We ran r2SCAN on a substitutional Si impurity at the Mg site in rock-salt MgSe (space group No. 225) (1 out of 27) and found that its theoretical maximum bandgap in the neighbourhood of the Fermi energy is 2.008 eV and its theoretical energy separation between the highest filled and lowest empty states is 2.008 eV. In the lab, undoped MgSe (zincblende, F-43m) shows a band gap of 4.0 eV.

We ran HSE06 on a substitutional In impurity at the Ge site (next to 1 Ge, 3 Rh and 5 Y) in Y3RhGe3 (space group No. 2) (1 out of 12) and found that its mean density of states in a window of roughly ±0.4 eV centred on EF is 0.473 states/eV per atom.

We ran HSE06 on a (11-20)-oriented slab of PtFeO2 (thickness: approx. 8 Å, indexing: ordered cell, substitution: Cr for outermost Fe) and found that its mean density of states in a window of roughly ±0.2 eV centred on EF is 0.060 states/eV per atom, its spin polarization P close to the Fermi level is 37.67 % and its largest local spin magnetic moment μ_spin is 2.515 Bohr magnetons.

We ran r2SCAN+SOC on a neutral Ga monovacancy in Ti3GaC (space group No. 221) (40-atom supercell) and found that its mean density of states in a window of roughly ±0.4 eV centred on EF is 0.672 states/eV per atom.

When ScPdP (space group P31m) is calculated with PBEsol, the mean density of states in a window of roughly ±0.4 eV centred on EF is 0.279 states/eV per atom.

When W substituting for Ti (14-fold site) in Ti3MnRh2 (space group P4/mmm) (1 in 12) is calculated with r2SCAN, the substitution energy E_sub is 1.67 eV.

We ran r2SCAN+rVV10 on SrGaAlSe4 (space group No. 125) and found that its atomic volume is 26.5 Å^3/atom.

When a substitutional La impurity at the Y site in Y2CuAs2 (space group No. 194) (1 out of 12) is calculated with vdW-DF3-opt1, the substitution energy E_sub is 0.15 eV.

When PtNb2Te6 (space group No. 12) is calculated with HSE06, the mean density of states in a window of roughly ±0.4 eV centred on EF is 0.220 states/eV per atom.

We ran r2SCAN on the (001) Ra2GeO4 surface (space group No. 139) (13.3 Å slab) and found that its theoretical band gap Eg is 2.22 eV.

When Ag2VAsO6 (space group No. 2) is calculated with r2SCAN+D3(BJ)-ATM, the theoretical maximum bandgap in the neighbourhood of the Fermi energy is 1.689 eV and the theoretical energy separation between the highest filled and lowest empty states is 1.689 eV.

We ran MACE-MPA-0 (machine-learned potential) on Sb3Te4 (space group No. 65) and found that its atomic volume is 34.3 Å^3/atom.